A Hg interstitial in Rh2HgSe4 in Fd-3m was studied in r2SCAN with HSE06 band edges, where its ZPL position for hole capture by a center of charge 0 equals 0.58 eV, its Franck–Condon shift for hole capture at charge 0 equals 0.06 eV, its free-to-bound emission peak (radiative hole capture, initial q = 0) equals 0.52 eV and its free-to-bound emission linewidth at 300 K (hole capture in charge state 0) equals 0.13 eV.
N on P's site in Zn7P10 in Fdd2 (site 16b at 0.04 0.44 0.86, in the growth that favours it most) was studied in r2SCAN with HSE06 band edges, where its energy of formation for net charge +2 with the electron chemical potential at the VBM equals 1.61 eV, its energy of formation for net charge 0 with the electron chemical potential at the VBM equals 1.49 eV, its energy of formation for net charge -1 with the electron chemical potential at the VBM equals 3.80 eV and its energy of formation for net charge -2 with the electron chemical potential at the VBM equals 5.53 eV.